formula  space group  system  measured  theory  remark  result
monoclinic ordered In0.75Ga0.25Te0.5Se0.5  Pm  -  -  HSE06+D3  -  calculated band gap 0.95 eV
tetragonal FeInGaSe4  I-4  -  -  DFT (r2SCAN)  -  net magnetic moment 0.57 μB per atom
stannite-type Cu2HgSnSe4  -  Zr incorporated on the Cu sublattice (Zr_Cu), doped with 25% zirconium  -  DFT (r2SCAN)  -  lattice constant a 5.909 Å; lattice constant c 12.37 Å; mean distance from the doped site to its 4 nearest neighbours 2.559 Å; change in volume per atom 9.353 %
In2AlNP2  Imm2  (010) surface, 9.8 Å film  -  DFT (r2SCAN)  -  ionization potential 4.66 eV
(010)-oriented monoclinic ScWN3 surface  P21/m  6.9 Å thick film  -  optB88-vdW  -  electron affinity 3.19 eV
hexagonal BaPd5  P6/mmm  Cu incorporated on the Pd sublattice (Cu_Pd) (8-fold site), 1 in every 30 substituted  -  DFT (r2SCAN)  -  lattice constant a 5.541 Å; lattice constant c 4.352 Å; mean distance from the doped site to its 8 nearest neighbours 2.661 Å; change in volume per atom -0.435 %
tetragonal La2GeMoO8  I-4  neutral vacancy on the La sublattice (V_La) (site 2 of 2), supercell of 24 atoms  -  DFT (r2SCAN)  -  mean outward shift of the defect site's first shell of neighbours 0.166 Å; largest shift of a host atom 0.454 Å
(110)-oriented tetragonal Y5IrZn4 surface  P4/mmm  4.9 Å thick film  -  r²SCAN+SOC  -  density of states within about 0.2 eV of the Fermi level 0.987 states/eV per atom
(001)-oriented monoclinic Hf2Ta3 surface  C2/m  11.6 Å thick film  -  DFT (r2SCAN)  -  calculated band gap 0.00 eV
(110)-oriented tetragonal ordered Hf0.5Ti1.5Cu surface  P4mm  6.3 Å thick film  -  r²SCAN+SOC  -  calculated band gap 0.00 eV
ScTaN2  P63/mmc  Y substituting for Sc, 1 in 8  -  DFT-PBEsol  -  lattice constant a 3.062 Å; lattice constant c 10.58 Å; mean distance from the doped site to its 6 nearest neighbours 2.277 Å; change in volume per atom 1.555 %
anti-bixbyite trimagnesium dinitride  -  Co incorporated on the Mg sublattice (Co_Mg), 1 in every 24 substituted  undoped Mg3N2 (anti-bixbyite, Ia-3): band gap 2.8 eV  DD-r²SCANH  -  calculated widest gap near the Fermi level 3.157 eV; calculated gap between filled and empty levels 3.157 eV; net spin moment of the cell 3 μB; largest spin moment on one atom 2.603 μB
CdHg2Se2Te  Cm  Sb substituting for Te, 1 in 6  -  OFR2  doubtful: it includes the strain energy of another functional's geometry  substitution energy 1.33 eV
Pb3CdTe4  Cmmm  -  -  DFT-PBEsol  -  formation energy -0.32 eV per atom
(100)-oriented tetragonal CaAl4 surface  I4/mmm  4.3 Å thick film  -  PBEsol+D3  doubtful  density of states within about 0.2 eV of the Fermi level 0.564 states/eV per atom
rhombohedral InGa2Al4N7  R3m  Se incorporated on the N sublattice (Se_N) (site 5 of 7), 1 in every 21 substituted  -  hybrid DFT (HSE06)  -  calculated widest gap near the Fermi level 1.350 eV; calculated gap between filled and empty levels 0.000 eV
(110)-oriented tetragonal NiAlS2 surface  I-42d  5.5 Å thick film  -  DFT (r2SCAN)  -  electron affinity 5.04 eV
monoclinic Pb6STe4Se  Cm  -  -  MACE-MPA-0 (machine-learned potential)  -  volume 33.1 Å³ per atom
(11-20)-oriented rhombohedral Ti3NbC2N2 surface  R3m  7.6 Å thick film  -  PET-MAD-S 1.6 (machine-learned potential)  -  surface energy 3.31 J/m²
CrRu5  Cm  (010) surface, 5.3 Å film  -  hybrid DFT (HSE06)  -  density of states within about 0.2 eV of the Fermi level 0.891 states/eV per atom
monoclinic ordered InP0.5As0.25Sb0.25  Cm  neutral vacancy on the In sublattice (V_In) (site 2 of 8), pure-element reservoirs, 32-atom supercell  -  DFT-PBEsol  doubtful  formation energy 2.73 eV
monoclinic In3SnBi  C2/m  -  -  SOGGA11  doubtful  density of states within about 0.4 eV of the Fermi level 0.462 states/eV per atom
monoclinic Nb6AsPS12  Pm  -  -  PET-MAD-S 1.6 (machine-learned potential)  -  highest zone-centre vibration of the computed cell 476.0 cm⁻¹
Hf4Zr2TiN7  R3m  -  -  TPSS  -  density of states within about 0.4 eV of the Fermi level 0.336 states/eV per atom